rev-vdW-DF2 run on Cl1 F6 I2 Ta1 in P2_12_12 finished: volume per atom = 25.0 Å3/atom